DFT results

[PBEsol ΔSCF on r2SCAN geometries] hexagonal boron nitride, V_N-V_B associate, at the measured lattice, charge 0, atom: B with 3 N at 1.45 to 1.54 Å, 2.1 Å from the defect (remark: such values missed their lab check, which had only other elements): B 1s BE shift vs. pristine crystal = 0.84 eV
[r2SCAN ΔSCF on r2SCAN+rVV10 geometries] dried amorphous SiO2 surface with strained, exposed Si and a free OH density of 1.4 nm⁻², B atom (in BF2; bonded to 2 F, and to O of the surface) of reacted BF3 (split into BF2 (on O) and F (on Si)), 0.69 nm⁻² coverage (remark: not checked against measurements; one small patch, and a learned potential made the glass; the surface is metastable, as it has a lower form; other products may be lower): B 1s CLS relative to B coordinated to 3 F in an isolated BF3 molecule = -1.95 eV, B 1s binding-energy shift excluding final-state relaxation, relative to B coordinated to 3 F in gaseous BF3 = -0.28 eV, B 1s final-state shift (screening part only) vs. B bonded to 3 F in BF3(g) = -1.67 eV